Computed values

Crystal  Case  Theory  Remark  Result
amorphous InGaZnO4 of low density (5.24 g/cm³)  In atom (neighbours O at 2.08, 2.09, 2.12 and 2.23 Å; H at 1.84 Å; nearest metal Zn at 2.92 Å; 1.84 Å from the defect) at interstitial H (charge -1; as H on metal; nearest metals In at 1.8 Å, In at 1.9 Å, Zn at 2.8 Å, Zn at 3.0 Å and Zn at 3.3 Å)  LAK ΔSCF on r2SCAN geometries  not checked against measurements; a learned potential made the glass; usually not the lowest form at this charge; includes a lasting rearrangement of the glass; without the cell's charged background, about 0.2 eV higher per unit of positive charge  core-level In 3d binding-energy shift (relative to its element's mean in the defect-free film) -0.56 eV
amorphous mixed oxide of indium, gallium and zinc in the atomic proportions 4:2:3  In atom (with a share of the trapped electrons; neighbours O at 2.06, 2.21 and 2.24 Å; nearest metal In at 2.84 Å; 4.22 Å from the defect) at interstitial H (charge -1; as a hydroxyl; nearest metals Zn at 2.4 Å, In at 2.6 Å, In at 2.6 Å, In at 3.0 Å and In at 3.0 Å)  LAK ΔSCF on r2SCAN geometries  not checked against measurements; a learned potential made the glass; it may ionize in a larger cell; metals trap two of the electrons, and in HSE06 such forms are almost never as stable as charge +1; includes a lasting rearrangement of the glass; without the cell's charged background, about 0.2 eV higher per unit of positive charge  core-level In 3d binding-energy shift (relative to its element's mean in the defect-free film) -0.41 eV
amorphous In2O3  In atom (with a share of the trapped electrons; neighbours O at 2.08, 2.09, 2.27 and 2.31 Å; nearest metal In at 2.83 Å; 2.79 Å from the defect) at interstitial H (charge -1; as a hydroxyl; nearest metals In at 2.6 Å, In at 2.7 Å, In at 2.8 Å, In at 2.8 Å and In at 3.1 Å)  LAK ΔSCF on r2SCAN geometries  not checked against measurements; a learned potential made the glass; it may ionize in a larger cell; metals trap two of the electrons, and in HSE06 such forms are almost never as stable as charge +1; includes a lasting rearrangement of the glass; without the cell's charged background, about 0.2 eV higher per unit of positive charge  core-level In 3d binding-energy shift (relative to its element's mean in the defect-free film) -0.32 eV
amorphous In-Ga-Zn oxide (In:Ga:Zn = 10:1:1)  In atom (with a share of the trapped electrons; neighbours O at 2.16, 2.19, 2.22, 2.25 and 2.43 Å; nearest metal In at 3.01 Å; 2.09 Å from the defect) at an O vacancy (charge 0; the missing O was bonded to 3 In; nearest metals In at 1.4 Å, In at 2.1 Å, In at 2.2 Å, In at 3.2 Å and In at 3.6 Å)  HSE06 ΔSCF on r2SCAN geometries  not checked against measurements; a learned potential made the glass  core-level In 3d binding-energy shift (relative to its element's mean in the defect-free film) -0.10 eV
In-Zn-O in the amorphous phase (In:Zn at. ratio 1:5)  In atom (with a share of the trapped electrons; neighbours O at 2.13, 2.14, 2.17 and 2.20 Å; nearest metal Zn at 2.68 Å; 2.29 Å from the defect) at an O vacancy (charge 0; the missing O was bonded to 1 In and 4 Zn; nearest metals Zn at 1.7 Å, Zn at 1.7 Å, In at 2.3 Å, Zn at 2.3 Å and Zn at 2.4 Å)  r2SCAN ΔSCF  not checked against measurements; a learned potential made the glass; it may ionize in a larger cell  core-level In 3d binding-energy shift (relative to its element's mean in the defect-free film) -0.31 eV
amorphous In3GaZn2O8 capped with amorphous Al2O3  In atom (bonded to 5 O at 2.00 to 2.34 Å; 2.7 Å into the amorphous In3GaZn2O8 from the interface) in a stack  HSE06 ΔSCF  atoms' shifts narrowly missed their lab check; one small model of the interface  core-level In 3d binding-energy shift (relative to the mean line inside the amorphous In3GaZn2O8) -0.04 eV
amorphous mixed oxide of indium, gallium and zinc in the atomic proportions 3:1:2  In atom (neighbours O at 2.05, 2.06, 2.14, 2.14 and 2.20 Å; nearest metal In at 3.23 Å; 2.59 Å from the defect) at an O vacancy (charge +2; the missing O was bonded to 3 In; nearest metals In at 2.1 Å, In at 2.2 Å, In at 2.6 Å, In at 2.7 Å and Zn at 3.6 Å)  LAK ΔSCF on r2SCAN geometries  not checked against measurements; a learned potential made the glass; without the cell's charged background, about 0.2 eV higher per unit of positive charge  core-level In 3d binding-energy shift (relative to its element's mean in the defect-free film) 0.46 eV
amorphous In-Ga-Zn oxide (In:Ga:Zn = 2:1:1)  In atom (neighbours O at 2.08, 2.12, 2.18, 2.30, 2.31 and 2.36 Å; nearest metal Ga at 3.01 Å; 2.6 Å from the defect) at interstitial H (charge +1; as a hydroxyl; nearest metals In at 2.6 Å, In at 2.8 Å, Ga at 2.8 Å, In at 2.9 Å and Ga at 3.1 Å)  LAK ΔSCF on r2SCAN geometries  not checked against measurements; a learned potential made the glass; without the cell's charged background, about 0.2 eV higher per unit of positive charge  core-level In 3d binding-energy shift (relative to its element's mean in the defect-free film) 0.67 eV
amorphous mixed oxide of indium, gallium and zinc in the atomic proportions 2:1:2  In atom (neighbours O at 2.09, 2.11, 2.15, 2.17 and 2.18 Å; nearest metal Zn at 2.99 Å), defect-free, quenched sample 3  LAK ΔSCF on r2SCAN geometries  not checked against measurements; a learned potential made the glass  core-level In 3d binding-energy shift (relative to its element's mean in the defect-free film) 0.06 eV